{"compound": "TiRu5Al4", "space_group": "P4/mmm", "system": "(110) surface, 8.5 Å film", "method": "DFT (PBEsol)", "E_vac − EF [eV]": 4.74}